Calculated properties

When a neutral Se vacancy (V_Se) (site 8 of 8) in Se8Sn2TiZr (P3m1, #156) (supercell of 48 atoms) is calculated with SCAN0 (remark: doubtful: the moment doesn't fit the electron count, so bands are partly filled on this k-mesh), the calculated energy separation between the highest filled and lowest empty states is 0.000 eV, the net spin magnetisation per cell is 1.5 μ_B and the maximum local spin moment is 0.203 μ_B.

When a neutral As vacancy in LaRu2SiAs (I4mm) (25-atom cell) is calculated with DFT-HSE06, the mean density of states in a window of roughly ±0.4 eV centred on EF is 0.413 states/eV per atom.

We ran PET-MAD-S 1.6 (machine-learned potential) on Ge3N2Sc8Sn (Amm2, #38) and found that its formation enthalpy is -1.24 eV/atom.

We ran EV93 on an I dopant on a Cl site (I_Cl) (site 1 of 2) in BrCl5Cs2Ni (I4mm, #107) (with 20% iodine) (remark: doubtful) and found that its R at 589 nm is 12.75 %, its refractive index at 589 nm is 1.554 and its extinction coefficient at 589 nm is 0.775.